At the HISS level, Ba2Cu6In (P-3m1) shows a volume of 21.3 Å³/atom.